Q: What does r2SCAN+rVV10 give for Bi (01-12) (R-3m) with a Nb<sub>2</sub>C (100) (Pnma) overlayer?
A: The work of separation per unit area is 2.22 J/m², the d<sub>min</sub> (film–substrate) is 2.59 Å and the work function difference (Nb<sub>2</sub>C minus Bi) is -0.541 eV.

Q: What does r2SCAN+rVV10 give for Pm-3m BaSnO3(100) on P-43m Cu3NbSe4(100)?
A: The work of separation per unit area is 0.743 J/m², the d<sub>min</sub> (film–substrate) is 1.84 Å and the dipole potential step across the interface is -2.14 eV.

Task: estimate the r2SCAN+rVV10 result for CaS (100) (Fm-3m) with a ZrSiS (001) (P4/nmm) overlayer (remark: this method failed a lab check: work of separation).
Answer: work of separation per unit area 0.341 J/m²

Task: estimate the r2SCAN+rVV10 result for Cu<sub>2</sub>CdSiS<sub>4</sub> (110) (Pmn2<sub>1</sub>) with an AlN (10-10) (P6<sub>3</sub>mc) overlayer.
Answer: work of separation per unit area 0.912 J/m², d<sub>min</sub> (film–substrate) 1.97 Å and dipole potential step across the interface -0.690 eV